Simulation summary

| formula | space group | case | method | remark | result |
|---|---|---|---|---|---|
| copper | Fm-3m | Ru solute atom at the (111) surface, Ru adsorbed on the terrace, one atom every 7.6 Å along the step direction, unreconstructed stepped (332) surface with 11.7 Å wide terraces separated by close-packed, {111}-microfaceted B steps | RPBE on rescaled PBEsol geometries | relaxed with another moment than this method's | atomic magnetic moment of ruthenium 2.1 Bohr magnetons |
| vanadium aluminum carbide | P6_3/mmc | vacancy-assisted Ru migration, substitutional on the Al site, paired with V_Al | r²SCAN | - | m_Ru at the TS 0.0 Bohr magnetons; relaxation volume at the saddle point -1.3 Å^3; nearest ruthenium-vanadium distance at the transition state 2.38 angstrom; nearest ruthenium-aluminum distance at the transition state 2.48 angstrom |